Simulation summary

MgO (Fm-3m)
functional: r²SCAN
density: 3.60 g/cm^3
energy relative to competing phases: -1570 meV atom⁻¹
cohesion energy: 5.25 eV atom⁻¹
experimental value: density = 3.58 g/cm³ (periclase, 298 K), cohesive energy = 1000 kJ/mol (not a direct heat of vaporisation)

Al₃₂Co₁₅Zr₁₂ (No. 123), point defect V_{Co}⁰, Co-rich
functional: GGA-PBEsol
formation energy: 1.04 eV

zinc monoxide (ZnO) (No. 61)
functional: HSE
calculated electronic band gap: 2.54 eV
experimental value: ZnO (phase not stated): band gap = 3.2 eV (near room temperature)

B₂FeO₆Sn (No. 148)
functional: r2SCAN+U
average volume per atom: 9.9 Å³ per atom

GaO₄Ru (No. 14)
functional: HSE
calculated lowest direct bandgap: 1.78 eV

Ga₂O₅Zr (No. 63)
functional: r²SCAN
magnetic moment: 0.00 Bohr magnetons per atom

KSc₂₄Te₂₇ (No. 12)
functional: r2SCAN+rVV10
bulk elastic modulus: 61 GPa

chalcopyrite ZnSnN2 (I-42d)
functional: HSE
calculated electronic band gap: 1.18 eV